DFT results

Ti2Rh (I4/mmm); AM05; density of states within about 0.4 eV of the Fermi energy: 0.664 states/eV per atom
Sr2AgGa (P4/mmm, no. 123), (1 1 0) surface plane, 5.4 Å thick film; r²SCAN; theoretical E_gap: 0.00 eV
FeSi2 (P4/mmm), Ir substituting for Si, 1 in 16; r²SCAN; density of states within about 0.4 eV of the Fermi energy: 0.327 states/eV per atom
Tl4InBr5 (I4/m, no. 87); HSE; unit-cell parameter a: 10.67 angstrom; lattice parameter c: 6.753 angstrom; mass density: 5.758 g/cm3; mean nearest-neighbour distance: 3.363 angstrom; shortest interatomic distance d_min: 3.356 angstrom